CaAg$_{2}$SnSe$_{4}$ (I$\bar{4}$2m) (on the lattice of CaAg2SnS4) was studied in HSE06, where its calculated direct band gap equals 1.845 eV and its hole effective mass m$_{h}$* harmonically averaged over directions equals 0.422 m_0.
Within r2SCAN, Sc$_{2}$Zr$_{2}$O$_{7}$ (Fd$\bar{3}$m) is found to have a calculated VBM–CBM gap of 2.34 eV.
CaYSe$_{2}$ (R$\bar{3}$m) was studied in AM05, where its V/N equals 24.1 Å³ per atom.
EuZn (Pnma) was studied in r2SCAN (remark: doubtful: it relaxed to a cell whose proportions differ from the given one's by over 8%), where its longitudinal sound speed in the polycrystalline material equals 2.740 km s⁻¹, its transverse sound velocity v$_{t}$ of the polycrystalline aggregate equals 1.382 km s⁻¹ and its elastic Debye temperature θ$_{D}$ equals 152.5 K.
Within LDA, Mn$_{2}$Pd$_{3}$Ni (C2/m) is found to have a calculated VBM–CBM gap of 0.00 eV.
In (P63/mmc) was studied in SCAN, where its calculated VBM–CBM gap equals 0.00 eV. Measurements on In (I4/mmm) find a band gap of 0 eV (a metal, no gap).
Within r2SCAN+D4, AgCu$_{2}$BiSe$_{4}$ (I$\bar{4}$2m) is found to have a calculated VBM–CBM gap of 0.00 eV.
Sn2GeZnSe4 (Pm) was studied in r2SCAN0, where its calculated direct band gap equals 1.314 eV.
Within TASK, NaAg$_{3}$HfTe$_{4}$ (P$\bar{4}$3m) is found to have an effective mass of electrons of 1.27 m_0.
Within PET-OMat-S (machine-learned potential), Ba$_{2}$SnBi$_{5}$ (I4mm) (on the lattice of Ba2AlBi5) is found to have a bulk modulus B of 32 GPa.
Within PET-MAD-S 1.6+D3(BJ) (machine-learned potential), BaYSe2Cl (P4/mmm) (remark: without LO-TO splitting) is found to have a top zone-centre optical mode of 356 cm-1.
Within rev-vdW-DF2, La$_{2}$In$_{2}$O$_{4}$I$_{3}$Br (I4mm) is found to have an E$_{f}$ of -2.07 eV/atom.